Simulation summary

Calculations on ZrNb2CN2 [#107] with PET-MAD-S 1.6 (machine-learned potential) (remark: without LO-TO splitting) yield a highest optical phonon frequency at Γ of 626 cm-1.

With DFT (PBEsol), we obtain for Fr2Na6Te3Se [#42] an incompressibility of 16 GPa.

With PET-OMat-S (machine-learned potential), we obtain for Zn8S3SeTe4 [#156] an arithmetic mean of the Voigt and Reuss shear moduli of 21.43 GPa, an E_VRH of 56.20 GPa, a second-order elastic constant C11 of 80.42 GPa, a second-order elastic constant C12 of 38.90 GPa, a second-order elastic constant C13 of 26.71 GPa and a second-order elastic constant C33 of 101.9 GPa.

Calculations on ZrCu2Ga [#225] (-2.25% uniaxial strain along [111]) with DFT (PBEsol) yield an electronic density of states near the Fermi level (within about 0.2 eV) of 0.298 states/eV per atom, a mean carrier speed at the Fermi energy of 7.383 10⁵ m/s, a strain energy E_s of 4.196 meV/atom and a uniaxial stress (+ tensile, − compressive) of -4.470 GPa.

Calculations on NiZrF6 [R-3m] (on the lattice of PdZrF6) with DFT (r2SCAN) (remark: doubtful: it relaxed to a cell whose proportions differ from the given one's by over 8%) yield a highest spin moment of any atom of 1.777 Bohr magnetons.

With rVV10, we obtain for W2Mo2S7Se [#156] an atomic volume of 19 Å³/atom.

Calculations on Zr4NiPd [P4/mmm] with PBEsol+DMFT yield a calculated VBM–CBM gap of 0.0 eV.

Calculations on HgIn2Te3Se [#8] with hybrid DFT (HSE06) yield a calculated VBM–CBM gap of 1.2 eV.

With optB86b-vdW, we obtain for TeSe2 [#5] (+1.6% uniaxial strain along [010], other dimensions held) (remark: doubtful: it relaxed to a cell whose proportions differ from the given one's by over 8%; without LO-TO splitting) a highest optical phonon frequency at Γ of 172 cm-1.

Calculations on CsKTe [#216] with mBEEF yield an electron effective mass m* of 0.35 m0.

Calculations on Hf2MoAg [P4/mmm] with PET-MAD-S 1.6 (machine-learned potential) yield a second-order elastic constant C44 of 60.65 GPa, a polycrystalline Poisson's ratio ν (Hill average) of 0.311, a polycrystalline longitudinal elastic wave velocity v_l of 3.994 km s⁻¹, a transverse acoustic velocity v_T in polycrystalline form of 2.091 km s⁻¹ and a Debye temperature derived from elastic moduli of 260.9 K.

Calculations on LaTaSi [P4/nmm] with hybrid DFT (HSE06) (remark: doubtful: it includes the strain energy of another functional's geometry) yield a formation energy per atom of -0.6 eV per atom.